First-principles data

We ran PBE on the (110) face of stishovite (O₂Si) in P4₂/mnm, tetragonal (14.7 Å thick) (remark: doubtful: it includes the strain energy of another functional's geometry) and found that its surface energy γ is 1.07 J m⁻². In the lab, O2Si (phase not stated) shows a mean surface energy of 0.307 J/m² (silica). When the Ge₂Pt (010) surface in Pnnm, orthorhombic (9.4 Å thick) is calculated with rSCAN (remark: doubtful: it includes the strain energy of another functional's geometry), the surface energy γ is 1.17 J m⁻². We ran r²SCAN on the A-type O₃Sc₂ (112̄0) surface (10.1 Å thick) and found that its surface energy γ is 1.73 J m⁻². When the PbSn₄Te₅ (110) surface in I4/mmm, tetragonal (12.9 Å thick) is calculated with RPBE, the surface energy γ is 0.05 J m⁻². We ran EAM (force field) on the AgCo (112̄0) surface in R3̄m, rhombohedral (6.8 Å thick) and found that its surface energy γ is 1.33 J m⁻². We ran r²SCAN on the ordered Zr₀.₅Ti₀.₅N (110) surface in P4/mmm, tetragonal (4.4 Å thick) (remark: doubtful: it includes the strain energy of another functional's geometry) and found that its surface energy γ is 1.50 J m⁻². When the GeN₄SiSn (010) surface in P2₁/m, monoclinic (7.9 Å thick) is calculated with PBE, the surface energy γ is 1.68 J m⁻². When the (110) surface of IrCuAl2 in P4/mmm (8.4 Å film) is calculated with PET-OMAD-S (machine-learned potential), the surface energy γ is 1.47 J m⁻². When the ordered W₀.₅Mo₀.₅C (101̄0) surface in P3̄m1, trigonal (10.1 Å thick) is calculated with PBEsol (remark: doubtful: it includes the strain energy of another functional's geometry), the surface energy γ is 2.63 J m⁻². When the Ag₃V (111) surface in Pm3̄m, cubic (4.8 Å thick) is calculated with PBE, the surface energy γ is 0.91 J m⁻². We ran LDA on the NbO₄Y (001) surface in P2/c, monoclinic (5.3 Å thick) (remark: doubtful: it includes the strain energy of another functional's geometry) and found that its surface energy γ is 1.29 J m⁻². When the (110) surface of zinc-blende InSb in F-43m (13.8 Å film) is calculated with PET-OMat-S (machine-learned potential), the surface energy γ is 0.35 J m⁻². When the (100) surface of CrAs in Pnma (11.2 Å film) is calculated with CHGNet 0.3.0 (machine-learned potential) (remark: doubtful: the cells may differ in a second way, such as a distortion that only some of them made, so their differences needn't come from the stated change), the surface energy γ is 1.13 J m⁻². We ran EAM (force field) on the PtW (110) surface in P4/mmm, tetragonal (11.6 Å thick) and found that its surface energy γ is 2.37 J m⁻². When the Cd₃Sc (0001) surface in P6₃/mmc, hexagonal (9.6 Å thick) is calculated with r2SCAN+rVV10 (remark: doubtful: it includes the strain energy of another functional's geometry), the surface energy γ is 1.07 J m⁻². We ran PBE+D4 on the CdS₂SeZn₂ (100) surface in Imm2, orthorhombic (8.0 Å thick) (remark: doubtful: it includes the strain energy of another functional's geometry) and found that its surface energy γ is 0.52 J m⁻².